1. O vacancy near the amorphous SiO2/amorphous InGaZnO4 interface, 0.1 Å into the amorphous SiO2 from interface 2: TASK (remark: one site in one model; shallow levels aren't counted; a nearby site is lower; a lower state of another sort isn't counted) stable defect charge at EF − EV = 0, with EV that of a-InGaZnO4 2 e, stable charge state with the Fermi level at the conduction band minimum of a-InGaZnO4 0.00 e